| compound | space group | method | volume [Å³/atom] |
|---|---|---|---|
| Bi₂Ga₂AlN₅ | I-4m2, #119 | PET-OMAD-S (machine-learned potential) | 14.3 |